Calculated properties

Q: What does PBEsol ΔSCF on r2SCAN geometries give for the Cl_Se–Cl_Se center in 2H-tungsten(IV) selenide (2H polytype, at the measured lattice, charge 0, atom: W with 2 Cl at 2.52 to 2.53 Å, 4 Se at 2.55 Å and 2 W at 2.92 Å, 2.5 Å from the defect) (remark: such values missed their lab check, which had only other elements)?
A: The ΔBE(W 4f) vs. defect-free bulk is 0.29 eV.